* hexagonal Ti3SiC2 (space group P63/mmc), silver replacing silicon: r2SCAN Ag Bader charge -0.91 e, Ag magnetic moment 0 Bohr magnetons, relaxation volume ΔV_rel 6.7 Å3, d_min(Ag-Ti) 2.77 Å, d_min(Ag-Si) 2.94 Å
* cubic ScAl (space group Pm-3m), vacancy-mediated migration of silver, occupying the Sc lattice site, associated with a missing Sc atom: r2SCAN Bader charge of Ag in the lowest-energy configuration -1.24 e, m_Ag, lowest-energy state 0 Bohr magnetons, ground-state relaxation volume -15.3 Å3, shortest Ag-Al distance in the lowest-energy state 2.77 Å, shortest Ag-Sc distance in the lowest-energy state 3.28 Å
* tetragonal Ru2Al3 (space group I4/mmm), vacancy-mediated migration of silver, occupying the Ru lattice site, associated with a missing Ru atom: r2SCAN Bader charge of Ag in the lowest-energy configuration -1.51 e, m_Ag, lowest-energy state 0 Bohr magnetons, ground-state relaxation volume 3.2 Å3, shortest Ag-Al distance in the lowest-energy state 2.62 Å, shortest Ag-Ru distance in the lowest-energy state 2.90 Å
* tetragonal NbAl3 (space group I4/mmm), vacancy-mediated migration of silver, occupying the Al lattice site, associated with a missing Al atom: r2SCAN Bader charge of Ag in the lowest-energy configuration -1.42 e, m_Ag, lowest-energy state 0 Bohr magnetons, ground-state relaxation volume 1.0 Å3, shortest Ag-Al distance in the lowest-energy state 2.68 Å, shortest Ag-Nb distance in the lowest-energy state 2.94 Å
* bare Ag(111) surface, surface Ag atom (bonded to 9 Ag, and to Al of the adsorbate; level with the adsorbate-free surface's top heavy atom; one of 3 alike) beside the adsorbed product of the step AlMe3 → AlMe2* + Me*, coverage 0.87 × 10¹⁴ cm⁻²: r²SCAN on r²SCAN+rVV10 geometries (remark: the product may have lower forms) Bader atomic charge q(Ag) in the electronic ground state -0.11 e, final-state Bader charge of Ag, including the core-hole charge 0.31 e, range of initial-state Ag 3d5/2 core-level shifts among like atoms (max − min) 0.09 eV
* single interstitial Ag atom in a-ZrB2, initial guess: largest voids, structure relaxed, mean across sites: r2SCAN (remark: a learned potential made the glass) Bader charge of Ag at the transition state of the easiest hop -0.41 e, volume of the Bader basin of Ag at the easiest hop's saddle 18.3 Å3, Ag magnetic moment at the saddle point of the easiest hop 0 Bohr magnetons, nearest-neighbour distance of Ag at the saddle point of the lowest-barrier hop 2.16 Å
* zinc-blende CdTe (space group F-43m), Ag on Cd's site next to Cl on Te's site, charge 0, atom: Ag with 3 Te at 2.71 Å, part of the defect: r2SCAN ground-state q_Bader(Ag) 0.14 e
* an extra Ag atom in borosilicate glass with four B to 15 Si, charge -1, mean over cells' lowest sites: r2SCAN (remark: the glass is a bond-switching model) net Bader charge of Ag -0.24 e, M_tot 0.0 Bohr magnetons
* interstitial Ag atom in organosilicate glass (SiCOH) with CH3:Si = 1:1, q = 0 e, averaged over the simulation cells: r2SCAN (remark: the glass is a bond-switching model) Bader charge of Ag at the migration saddle point 0.10 e, total magnetisation at the diffusion saddle point 1 Bohr magnetons, shortest interatomic distance to Ag at the migration transition state 2.43 Å, distortion energy of the amorphous matrix at the saddle point for migration 0.26 eV
* cubic HfC (space group Fm-3m), vacancy-mediated migration of silver, occupying the Hf lattice site, associated with a missing Hf atom: r2SCAN QTAIM (Bader) net atomic charge of Ag at the saddle point 0.12 e, local magnetic moment on Ag in the transition state 0 Bohr magnetons, V_rel (saddle point) 9.5 Å3, minimum Ag-C distance at the transition state 2.06 Å
* hexagonal TaB2 (space group P6/mmm), silver replacing tantalum: r2SCAN Ag Bader charge 0.37 e, Ag magnetic moment 0 Bohr magnetons, relaxation volume ΔV_rel 3.4 Å3, d_min(Ag-B) 2.38 Å, d_min(Ag-Ta) 2.94 Å
* cubic CoSi2 (space group Fm-3m), silver interstitial migration: r2SCAN QTAIM (Bader) net atomic charge of Ag at the saddle point -0.87 e